Task: estimate the DFT (PBEsol) result for the (11-20) surface of hexagonal CuNi5 in P-6m2 (3.7 Å thin film).
Answer: mean NN distance 2.325 Å, film thickness t from the outermost nuclear positions 2.430 Å and shortest interatomic distance 2.256 Å

Q: What does HSE12s give for the (100) surface of tetragonal MoCs2OCl5 in I4mm (3.6 Å thin film)?
A: The largest local magnetic moment (spin contribution) is 0.507 μB.